First-principles data

r²SCAN predicts that orthorhombic LaMgRuIn3 in Pmma has an average QTAIM charge of La of 1.28 e, an average QTAIM charge of Mg of 1.52 e, an average QTAIM charge of Ru of -1.47 e and an average QTAIM charge of In of -0.44 e.
r²SCAN predicts that TiCrMn in Amm2 has an average QTAIM charge of Ti of 1.24 e, an average QTAIM charge of Cr of -0.50 e and an average QTAIM charge of Mn of -0.73 e.
r2SCAN+rVV10 predicts that monoclinic BaSb2 in Pc has an average QTAIM charge of Ba of 1.31 e and an average QTAIM charge of Sb of -0.66 e.
r²SCAN predicts that tetragonal Y2ScPt7P3 in I-4m2 has an average QTAIM charge of Y of 1.88 e, an average QTAIM charge of Sc of 1.75 e, an average QTAIM charge of Pt of -0.70 e and an average QTAIM charge of P of -0.20 e.